formula & method & remark & result \\
\hline
interstitial O in a non-crystalline In-Ga-Zn mixed oxide (In:Ga:Zn = 2:1:3 by moles of metal) & DD-PBE0 & a learned potential made the glass; not checked against measurements; it may sooner change its charge at most sites; a lower hop is often missed & standard deviation over sites of the lowest single-hop barrier (charge 0, the O-O bond passes to another pair of O) 0.18 eV \\
interstitial H in a non-crystalline In-Sn-Zn mixed oxide (In:Sn:Zn = 1:1:1 by moles of metal) & HISS & a learned potential made the glass; not checked against measurements; only 5 of 18 sites gave a value; a larger cell would probably lower r2SCAN's barrier at some sites & standard deviation over sites of the lowest single-hop barrier (charge -1, from H on metal to a hydroxyl) 0.31 eV \\
oxygen interstitial (O_i) in a-InGaZnO$_{4}$ quenched at a rate of 270 K/ps & HSE & a learned potential made the glass; not checked against measurements; it may sooner change its charge at most sites; a lower hop is often missed & standard deviation over sites of the lowest single-hop barrier (charge 0, the O-O bond passes to another pair of O) 0.22 eV \\
interstitial Cl in a non-crystalline In-Ga-Zn mixed oxide (In:Ga:Zn = 1:3:2 by moles of metal) & HSE & a learned potential made the glass; not checked against measurements; a lower hop is often missed; one hop doesn't show how mobile it is & standard deviation over sites of the lowest single-hop barrier (charge -1, Cl moves to another place) 0.70 eV \\
F on O's site in amorphous In-Zn oxide (In:Zn = 5:1) & HSE06 (relaxed in HSE06) & a learned potential made the glass; not checked against measurements; a lower hop is often missed; one hop doesn't show how mobile it is; the sites that gave a value needn't be typical & standard deviation over sites of the lowest single-hop barrier (charge +1, F moves to another place) 0.51 eV \\
F interstitial in an amorphous In-Zn mixed oxide (In:Zn = 2:1 by moles of metal) & HISS & a learned potential made the glass; not checked against measurements; a lower hop is often missed; one hop doesn't show how mobile it is & standard deviation over sites of the lowest single-hop barrier (charge -1, F moves to another place) 0.47 eV \\
O-vacancy defect in an a-In-Sc-O film composition of In:Sc = 5:1 (atomic) & r²SCAN & a learned potential made the glass; not checked against measurements & standard deviation over sites of the lowest single-hop barrier (charge +2, the vacancy moves) 0.39 eV \\
interstitial H in amorphous In-Si oxide (In:Si = 5:1) & HSE & a learned potential made the glass; not checked against measurements; in r2SCAN it would probably ionise first at some sites & standard deviation over sites of the lowest single-hop barrier (charge -1, H moves among the metals) 0.23 eV \\
interstitial H in a non-crystalline In-Sn-Zn mixed oxide (In:Sn:Zn = 4:1:1 by moles of metal) & HISS & a learned potential made the glass; not checked against measurements; only 5 of 18 sites gave a value; in r2SCAN it would probably ionise first at some sites; a larger cell would probably lower r2SCAN's barrier at most sites & standard deviation over sites of the lowest single-hop barrier (charge -1, from H on metal to a hydroxyl) 0.41 eV \\
O interstitial in an amorphous In-Ga mixed oxide (In:Ga = 2:1 by moles of metal) & HSE06 (relaxed in HSE06) & a learned potential made the glass; not checked against measurements; it may sooner change its charge at some sites; a lower hop is often missed & standard deviation over sites of the lowest single-hop barrier (charge -2, the spare oxide ion moves on) 0.29 eV \\
interstitial H in a non-crystalline In-Hf-Zn mixed oxide (In:Hf:Zn = 3:1:2 by moles of metal) & DD-PBE0 & a learned potential made the glass; not checked against measurements & standard deviation over sites of the lowest single-hop barrier (charge +1, the proton moves to another O) 0.24 eV \\
interstitial H in a non-crystalline In-Si-Zn mixed oxide (In:Si:Zn = 3:1:2 by moles of metal) & r²SCAN & a learned potential made the glass; not checked against measurements & standard deviation over sites of the lowest single-hop barrier (charge +1, the proton moves to another O) 0.22 eV \\